Relaxed structures from a DFT study of the ligand transfer O* + COF2 → O-COF* + F*, which hands F to a top Al atom (originally bonded to 3 O) on bare amorphous Al2O3

They can include metastable forms and reference structures, such as a clean host or a free molecule. Learned potentials proposed many of the starting structures, and made any amorphous part.

A slab (Al36CF2H6O58), relaxed in r2SCAN+rVV10 with the first 52 atoms held:
103
Lattice="10.3634 0 0 -0.0736 10.699 0 0 0 25" pbc="T T F"
H 0.559 4.656 6
H 9.607 0.713 6.199
H 5.632 10.403 6.731
O 0.467 5.129 6.829
O 9.748 10.666 6.761
H 9.216 6.821 7.071
O 5.081 10.394 7.52
H 5.85 3.325 7.611
H 1.074 0.032 7.696
O 8.667 6.339 7.703
O 9.895 2.857 7.856
O 7.309 9.059 7.923
O 7.394 1.112 8.008
O 5.21 2.731 8.013
O 2.407 3.369 8.13
Al 9.449 4.684 8.081
Al 1.776 5.05 8.104
O 2.843 6.349 8.106
Al 8.641 10.293 8.097
O 1.708 0.529 8.281
Al 1.059 2.227 8.485
Al 5.694 1.061 8.626
O 7.882 4.029 8.639
O 9.609 8.793 8.656
Al 8.473 2.212 8.85
Al 5.698 9.097 8.78
Al 8.071 7.672 8.858
O 3.776 9.044 9.201
Al 3.864 3.176 9.336
O 0.419 4.942 9.326
O 9.387 0.712 9.424
Al 3.141 7.388 9.432
O 4.031 1.361 9.509
O 6.329 7.542 9.528
Al 2.936 10.63 9.5
O 5.972 10.427 9.972
Al 6.879 4.149 10.114
O 0.801 2.328 10.245
O 5.134 4.168 10.174
Al 10.305 8.272 10.16
O 1.593 7.613 10.329
O 9.011 7.104 10.36
O 7.605 2.534 10.503
O 2.728 4.054 10.619
Al 0.226 0.58 10.739
O 4.096 6.629 10.674
Al 0.954 4.024 10.781
O 1.936 10.629 10.955
O 7.274 5.504 11.122
Al 5.875 6.843 11.183
O 9.971 9.604 11.252
Al 4.009 4.947 11.604
Al 5.886 10.113 11.682
Al 8.928 6.023 11.762
Al 8.132 1.826 11.991
O 10.14 4.642 11.978
Al 1.863 7.188 12.059
O 6.3 8.395 12.149
O 9.803 1.325 12.23
O 7.258 0.37 12.455
O 0.145 7.366 12.546
O 2.467 5.628 12.621
O 5.215 5.947 12.643
O 4.398 10.53 12.567
O 4.558 3.482 12.706
Al 2.518 10.356 12.669
O 2.612 8.506 12.947
Al 10.084 9.036 12.902
O 2.343 1.459 13.216
O 7.57 2.808 13.389
O 8.538 5.864 13.495
O 0.804 10.251 13.54
Al 0.609 1.326 13.691
Al 3.483 2.608 13.825
Al 5.913 3.264 13.845
Al 6.912 8.348 13.83
O 8.556 9.062 13.787
Al 9.898 4.658 13.861
O -0.016 2.929 14.13
Al 7.8 10.644 14.108
Al 4.852 0.036 14.347
Al 2.402 5.362 14.387
Al 5.138 6.049 14.364
O 4.998 1.802 14.517
O 6.297 9.874 14.59
Al 8.727 2.668 14.824
O 0.719 5.612 14.786
Al 2.751 8.346 14.761
O 2.934 3.837 14.86
O 6.093 4.649 14.918
O 3.544 6.674 14.906
O 6.451 7.085 14.865
O 3.484 9.878 15.046
O 8.713 0.998 15.122
Al 7.736 5.751 15.145
O 8.7 4.26 15.41
Al 0.017 7.012 15.586
O 1.239 8.168 15.589
O 1.199 1.069 15.69
O 8.795 6.842 16.074
C 1.076 0.299 16.591
F -0.055 10.312 16.864
F 1.983 0.102 17.492

A slab (Al36CF2H6O58), relaxed in r2SCAN+rVV10 with the first 52 atoms held:
103
Lattice="10.3634 0 0 -0.0736 10.699 0 0 0 25" pbc="T T F"
H 0.559 4.656 6
H 9.607 0.713 6.199
H 5.632 10.403 6.731
O 0.467 5.129 6.829
O 9.748 10.666 6.761
H 9.216 6.821 7.071
O 5.081 10.394 7.52
H 5.85 3.325 7.611
H 1.074 0.032 7.696
O 8.667 6.339 7.703
O 9.895 2.857 7.856
O 7.309 9.059 7.923
O 7.394 1.112 8.008
O 5.21 2.731 8.013
O 2.407 3.369 8.13
Al 9.449 4.684 8.081
Al 1.776 5.05 8.104
O 2.843 6.349 8.106
Al 8.641 10.293 8.097
O 1.708 0.529 8.281
Al 1.059 2.227 8.485
Al 5.694 1.061 8.626
O 7.882 4.029 8.639
O 9.609 8.793 8.656
Al 8.473 2.212 8.85
Al 5.698 9.097 8.78
Al 8.071 7.672 8.858
O 3.776 9.044 9.201
Al 3.864 3.176 9.336
O 0.419 4.942 9.326
O 9.387 0.712 9.424
Al 3.141 7.388 9.432
O 4.031 1.361 9.509
O 6.329 7.542 9.528
Al 2.936 10.63 9.5
O 5.972 10.427 9.972
Al 6.879 4.149 10.114
O 0.801 2.328 10.245
O 5.134 4.168 10.174
Al 10.305 8.272 10.16
O 1.593 7.613 10.329
O 9.011 7.104 10.36
O 7.605 2.534 10.503
O 2.728 4.054 10.619
Al 0.226 0.58 10.739
O 4.096 6.629 10.674
Al 0.954 4.024 10.781
O 1.936 10.629 10.955
O 7.274 5.504 11.122
Al 5.875 6.843 11.183
O 9.971 9.604 11.252
Al 4.009 4.947 11.604
Al 5.879 10.117 11.684
Al 8.933 6.029 11.763
Al 8.1 1.804 11.986
O 10.139 4.646 11.969
Al 1.869 7.188 12.058
O 9.783 1.358 12.169
O 6.269 8.395 12.152
O 7.282 0.329 12.463
O 0.144 7.341 12.525
O 2.467 5.628 12.63
O 5.215 5.939 12.644
O 4.396 10.555 12.57
O 4.542 3.467 12.713
Al 2.505 10.369 12.697
Al 10.096 9.008 12.9
O 2.587 8.517 12.954
O 2.285 1.451 13.31
O 7.554 2.754 13.425
O 8.546 5.853 13.5
O 0.777 10.255 13.548
Al 0.481 1.305 13.632
Al 9.924 4.674 13.843
Al 6.89 8.351 13.824
O 8.557 8.993 13.766
Al 3.456 2.612 13.851
Al 5.895 3.253 13.861
O 0.052 2.966 14.109
Al 7.88 10.593 14.121
Al 4.866 0.045 14.351
Al 2.404 5.382 14.401
Al 5.127 6.053 14.366
O 4.983 1.808 14.54
O 6.33 9.906 14.595
Al 8.792 2.661 14.787
O 0.716 5.615 14.8
Al 2.725 8.367 14.78
O 9.062 0.963 14.859
O 2.968 3.87 14.883
O 6.094 4.651 14.915
O 3.542 6.697 14.909
O 6.453 7.081 14.859
O 3.501 9.878 15.031
Al 7.722 5.717 15.133
O 8.703 4.232 15.405
Al -0.001 7.001 15.602
O 1.205 8.158 15.571
O 8.774 6.797 16.106
O 8.323 9.591 16.76
C 8.011 8.723 17.496
F 6.82 8.185 17.59
F 8.758 8.251 18.466

A slab (Al36CF2H6O58), relaxed in r2SCAN+rVV10 with the first 52 atoms held:
103
Lattice="10.3634 0 0 -0.0736 10.699 0 0 0 25" pbc="T T F"
H 0.559 4.656 6
H 9.607 0.713 6.199
H 5.632 10.403 6.731
O 0.467 5.129 6.829
O 9.748 10.666 6.761
H 9.216 6.821 7.071
O 5.081 10.394 7.52
H 5.85 3.325 7.611
H 1.074 0.032 7.696
O 8.667 6.339 7.703
O 9.895 2.857 7.856
O 7.309 9.059 7.923
O 7.394 1.112 8.008
O 5.21 2.731 8.013
O 2.407 3.369 8.13
Al 9.449 4.684 8.081
Al 1.776 5.05 8.104
O 2.843 6.349 8.106
Al 8.641 10.293 8.097
O 1.708 0.529 8.281
Al 1.059 2.227 8.485
Al 5.694 1.061 8.626
O 7.882 4.029 8.639
O 9.609 8.793 8.656
Al 8.473 2.212 8.85
Al 5.698 9.097 8.78
Al 8.071 7.672 8.858
O 3.776 9.044 9.201
Al 3.864 3.176 9.336
O 0.419 4.942 9.326
O 9.387 0.712 9.424
Al 3.141 7.388 9.432
O 4.031 1.361 9.509
O 6.329 7.542 9.528
Al 2.936 10.63 9.5
O 5.972 10.427 9.972
Al 6.879 4.149 10.114
O 0.801 2.328 10.245
O 5.134 4.168 10.174
Al 10.305 8.272 10.16
O 1.593 7.613 10.329
O 9.011 7.104 10.36
O 7.605 2.534 10.503
O 2.728 4.054 10.619
Al 0.226 0.58 10.739
O 4.096 6.629 10.674
Al 0.954 4.024 10.781
O 1.936 10.629 10.955
O 7.274 5.504 11.122
Al 5.875 6.843 11.183
O 9.971 9.604 11.252
Al 4.009 4.947 11.604
Al 5.892 10.108 11.681
Al 8.935 6.03 11.773
Al 8.101 1.826 11.995
O 10.136 4.623 11.99
Al 1.848 7.18 12.055
O 6.297 8.392 12.149
O 9.783 1.359 12.181
O 7.267 0.355 12.464
O 0.126 7.355 12.528
O 2.458 5.624 12.622
O 5.209 5.951 12.644
O 4.406 10.54 12.555
O 4.565 3.491 12.715
Al 2.531 10.356 12.689
O 2.567 8.512 12.94
Al 10.098 9.034 12.916
O 2.34 1.48 13.205
O 7.575 2.781 13.42
Al 0.59 1.362 13.545
O 8.527 5.85 13.5
O 0.781 10.303 13.555
Al 3.489 2.616 13.821
Al 6.911 8.34 13.828
O 8.558 9.041 13.783
Al 5.92 3.264 13.86
Al 9.876 4.635 13.875
Al 7.815 10.623 14.126
O 0.007 2.895 14.165
Al 4.859 0.039 14.341
Al 2.382 5.371 14.389
Al 5.125 6.059 14.365
O 4.992 1.805 14.517
O 6.298 9.87 14.592
O 0.697 5.589 14.794
Al 2.711 8.36 14.764
Al 8.747 2.626 14.866
O 2.902 3.831 14.86
O 6.079 4.654 14.923
O 3.525 6.683 14.899
O 6.442 7.084 14.865
O 3.45 9.9 14.972
O 8.761 0.954 15.132
Al 7.716 5.732 15.152
O 8.692 4.235 15.398
O 1.187 8.149 15.535
Al -0.014 6.986 15.606
O 8.767 6.804 16.094
F 1.851 1.519 16.214
C 2.051 2.544 17.038
F 0.953 3.268 17.037
O 3.003 2.713 17.696

A slab (Al36CF2H6O58), relaxed in r2SCAN+rVV10 with the first 52 atoms held:
103
Lattice="10.3634 0 0 -0.0736 10.699 0 0 0 25" pbc="T T F"
H 0.559 4.656 6
H 9.607 0.713 6.199
H 5.632 10.403 6.731
O 0.467 5.129 6.829
O 9.748 10.666 6.761
H 9.216 6.821 7.071
O 5.081 10.394 7.52
H 5.85 3.325 7.611
H 1.074 0.032 7.696
O 8.667 6.339 7.703
O 9.895 2.857 7.856
O 7.309 9.059 7.923
O 7.394 1.112 8.008
O 5.21 2.731 8.013
O 2.407 3.369 8.13
Al 9.449 4.684 8.081
Al 1.776 5.05 8.104
O 2.843 6.349 8.106
Al 8.641 10.293 8.097
O 1.708 0.529 8.281
Al 1.059 2.227 8.485
Al 5.694 1.061 8.626
O 7.882 4.029 8.639
O 9.609 8.793 8.656
Al 8.473 2.212 8.85
Al 5.698 9.097 8.78
Al 8.071 7.672 8.858
O 3.776 9.044 9.201
Al 3.864 3.176 9.336
O 0.419 4.942 9.326
O 9.387 0.712 9.424
Al 3.141 7.388 9.432
O 4.031 1.361 9.509
O 6.329 7.542 9.528
Al 2.936 10.63 9.5
O 5.972 10.427 9.972
Al 6.879 4.149 10.114
O 0.801 2.328 10.245
O 5.134 4.168 10.174
Al 10.305 8.272 10.16
O 1.593 7.613 10.329
O 9.011 7.104 10.36
O 7.605 2.534 10.503
O 2.728 4.054 10.619
Al 0.226 0.58 10.739
O 4.096 6.629 10.674
Al 0.954 4.024 10.781
O 1.936 10.629 10.955
O 7.274 5.504 11.122
Al 5.875 6.843 11.183
O 9.971 9.604 11.252
Al 4.009 4.947 11.604
Al 5.88 10.115 11.678
Al 8.933 6.034 11.783
Al 8.098 1.842 12
O 10.16 4.633 11.996
Al 1.819 7.175 12.065
O 6.287 8.397 12.146
O 9.775 1.357 12.183
O 7.212 0.406 12.481
O 0.093 7.35 12.519
O 4.386 10.519 12.548
O 2.459 5.628 12.624
O 5.215 5.948 12.646
O 4.573 3.477 12.692
Al 2.518 10.335 12.712
Al 10.071 9.033 12.918
O 2.52 8.495 12.987
O 2.344 1.471 13.222
O 7.6 2.821 13.419
Al 0.596 1.367 13.528
O 8.495 5.785 13.493
O 0.758 10.3 13.576
O 8.519 9.119 13.734
Al 3.498 2.618 13.82
Al 5.926 3.259 13.834
Al 6.914 8.353 13.817
Al 9.915 4.667 13.872
Al 7.764 10.667 14.139
O 0.021 2.89 14.173
Al 4.846 0.04 14.325
Al 2.422 5.376 14.391
Al 5.15 6.056 14.365
O 5.009 1.801 14.499
O 6.269 9.859 14.602
O 0.741 5.593 14.829
Al 2.728 8.354 14.817
Al 8.757 2.667 14.869
O 2.969 3.851 14.854
O 6.097 4.638 14.91
O 3.569 6.687 14.898
O 6.486 7.08 14.869
O 3.419 9.93 14.954
O 8.656 1.007 15.186
Al 7.678 5.689 15.17
O 8.786 4.29 15.41
F 8.967 7.224 15.458
O 1.338 8.073 15.78
Al 0.201 6.854 15.941
O 7.727 5.858 17.129
O 9.949 6.184 17.517
C 8.747 5.923 17.818
F 8.583 5.686 19.11

A slab (Al36CF2H6O58), relaxed in r2SCAN+rVV10 with the first 52 atoms held:
103
Lattice="10.3634 0 0 -0.0736 10.699 0 0 0 25" pbc="T T F"
H 0.559 4.656 6
H 9.607 0.713 6.199
H 5.632 10.403 6.731
O 0.467 5.129 6.829
O 9.748 10.666 6.761
H 9.216 6.821 7.071
O 5.081 10.394 7.52
H 5.85 3.325 7.611
H 1.074 0.032 7.696
O 8.667 6.339 7.703
O 9.895 2.857 7.856
O 7.309 9.059 7.923
O 7.394 1.112 8.008
O 5.21 2.731 8.013
O 2.407 3.369 8.13
Al 9.449 4.684 8.081
Al 1.776 5.05 8.104
O 2.843 6.349 8.106
Al 8.641 10.293 8.097
O 1.708 0.529 8.281
Al 1.059 2.227 8.485
Al 5.694 1.061 8.626
O 7.882 4.029 8.639
O 9.609 8.793 8.656
Al 8.473 2.212 8.85
Al 5.698 9.097 8.78
Al 8.071 7.672 8.858
O 3.776 9.044 9.201
Al 3.864 3.176 9.336
O 0.419 4.942 9.326
O 9.387 0.712 9.424
Al 3.141 7.388 9.432
O 4.031 1.361 9.509
O 6.329 7.542 9.528
Al 2.936 10.63 9.5
O 5.972 10.427 9.972
Al 6.879 4.149 10.114
O 0.801 2.328 10.245
O 5.134 4.168 10.174
Al 10.305 8.272 10.16
O 1.593 7.613 10.329
O 9.011 7.104 10.36
O 7.605 2.534 10.503
O 2.728 4.054 10.619
Al 0.226 0.58 10.739
O 4.096 6.629 10.674
Al 0.954 4.024 10.781
O 1.936 10.629 10.955
O 7.274 5.504 11.122
Al 5.875 6.843 11.183
O 9.971 9.604 11.252
Al 4.009 4.947 11.604
Al 5.904 10.107 11.671
Al 8.95 6.053 11.801
Al 8.109 1.831 11.992
O 10.151 4.637 12.019
Al 1.829 7.171 12.047
O 6.308 8.388 12.138
O 9.787 1.376 12.178
O 7.261 0.369 12.478
O 0.101 7.334 12.49
O 4.413 10.535 12.522
O 2.459 5.627 12.622
O 5.207 5.951 12.642
O 4.567 3.457 12.658
Al 2.533 10.36 12.694
O 2.547 8.515 12.912
Al 10.114 9.013 12.94
O 2.346 1.495 13.202
O 7.599 2.813 13.406
Al 0.602 1.384 13.523
O 0.773 10.323 13.547
O 8.521 5.863 13.558
Al 3.499 2.623 13.812
Al 5.915 3.221 13.783
Al 6.931 8.32 13.802
O 8.559 9.045 13.793
Al 9.92 4.694 13.92
Al 7.805 10.618 14.137
O 0.022 2.905 14.187
Al 4.872 0.037 14.296
Al 2.405 5.379 14.387
Al 5.102 6.061 14.354
O 5.013 1.792 14.48
O 6.287 9.835 14.582
Al 2.711 8.39 14.728
O 3.002 3.872 14.838
O 6.485 7.049 14.844
Al 8.758 2.644 14.86
O 6.025 4.603 14.853
O 0.743 5.605 14.861
O 3.536 6.718 14.888
O 3.419 9.953 14.893
Al 7.562 5.559 15.11
O 8.683 0.983 15.162
O 8.732 4.261 15.423
O 1.206 8.196 15.49
Al 0.483 6.825 16.143
O 9.031 6.982 16.293
O 7.315 5.866 17.057
C 8.274 6.602 17.251
F 0.916 6.215 17.618
F 8.537 7.055 18.443
